First-principles data

According to DFT (r2SCAN), orthorhombic MgLaRhSi2 in F222 has a bulk modulus K of 108 GPa. According to DFT (LDA), cubic Na3TeF in Pm-3m has a bulk modulus K of 38 GPa. At the PET-OMAD-S (machine-learned potential) level, orthorhombic Sc4CS3 in Cmmm shows a bulk modulus K of 107 GPa. At the DFT (PBEsol) level, tetragonal MnCoGa in I4mm shows a bulk modulus K of 110 GPa. At the DFT (PBEsol) level, rhombohedral Sc5C in R-3m shows a bulk modulus K of 66 GPa. According to MACE-MPA-0 (machine-learned potential), monoclinic Pd3Au7 in C2/m has a bulk modulus K of 142 GPa. According to Stillinger-Weber (force field), Cd4HgSe5 in R3m has a bulk modulus K of 53 GPa. At the DFT (PBEsol) level, Sc2NbSi2 in P4/mbm shows a bulk modulus K of 124 GPa.